{"formula": "(101̄0) SrMgAl₄ surface", "sg": "P6/mmm", "case": "12.0 Å film", "xc": "HSEsol", "E_vac − E_F [eV]": 4.18}
{"formula": "(1 0 0) Ta₄Ir surface", "sg": "I4/m", "case": "7.1 Å film", "xc": "BEEF-vdW", "E_vac − E_F [eV]": 3.99}